Q: What does DFT (LDA) give for orthorhombic KClO4 (compare: mixture)?
A: The computed band gap in LDA is 6.09 eV.
As measured, it has a band gap of 6.0 eV (approximate value).